First-principles data

[r2SCAN meta-GGA] VCo3Be2 [P-3m1]: mass density = 7.11 g/cm^3, E_hull (compound itself excluded from the hull) = 37 meV per atom, cohesive energy of the solid = 4.63 eV atom⁻¹, density of states at the Fermi level = 0.16 per eV per atom
[r2SCAN+rVV10] NiO(OH) (nickel(III) oxyhydroxide) [Cm, No. 8]: mass density = 4.74 g/cm^3, E_hull (compound itself excluded from the hull) = 39 meV per atom, cohesive energy of the solid = 4.30 eV atom⁻¹ [observed: NiO(OH) (β): density 4.62 g/cm³ (powder, X-ray diffraction)]
[r2SCAN meta-GGA] Ag3GaSiO5 [C2/c]: mass density = 6.03 g/cm^3, E_hull (compound itself excluded from the hull) = 83 meV per atom, cohesive energy of the solid = 4.47 eV atom⁻¹
[r2SCAN meta-GGA] Ni3Ga2Ge [P212121]: mass density = 8.73 g/cm^3, E_hull (compound itself excluded from the hull) = 27 meV per atom, cohesive energy of the solid = 4.25 eV atom⁻¹, density of states at the Fermi level = 0.31 per eV per atom
[r2SCAN meta-GGA] intermetallic IrAl3 [P63/mmc, No. 194]: mass density = 7.42 g/cm^3, cohesive energy of the solid = 5.22 eV atom⁻¹, density of states at the Fermi level = 0.222 per eV per atom
[vdW-DF3-opt2] rock-salt tin(II) selenide [Fm-3m, No. 225]: mass density = 6.02 g/cm^3, E_hull (compound itself excluded from the hull) = 6 meV per atom [observed: SnSe (Pnma): density 6.179 g/cm³ (273 K)]
[r2SCAN meta-GGA] Y8TiB12CO2 [P-3m1]: mass density = 5.25 g/cm^3, E_hull (compound itself excluded from the hull) = 56 meV per atom, cohesive energy of the solid = 6.29 eV atom⁻¹, density of states at the Fermi level = 0.22 per eV per atom
[r2SCAN meta-GGA] Gd2MoO5 (gadolinium molybdenum oxide) [P21/c, No. 14]: mass density = 7.07 g/cm^3, E_hull (compound itself excluded from the hull) = 149 meV per atom, cohesive energy of the solid = 6.52 eV atom⁻¹
[r2SCAN+U] CuNiO2 (copper nickel oxide) [I41/amd, No. 141]: mass density = 6.72 g/cm^3, E_hull (compound itself excluded from the hull) = 22 meV per atom
[r2SCAN+U+rVV10] BiFe3O6 [C2/c]: mass density = 6.31 g/cm^3
[r2SCAN meta-GGA] Cu5GaO4 (copper gallium oxide) [P-1, No. 2]: mass density = 6.81 g/cm^3, E_hull (compound itself excluded from the hull) = 39 meV per atom, cohesive energy of the solid = 4.24 eV atom⁻¹, density of states at the Fermi level = 0.10 per eV per atom
[r2SCAN+rVV10] TiRuS3 (titanium ruthenium sulfide) [Pna21, No. 33]: mass density = 4.99 g/cm^3, E_hull (compound itself excluded from the hull) = 97 meV per atom, cohesive energy of the solid = 5.24 eV atom⁻¹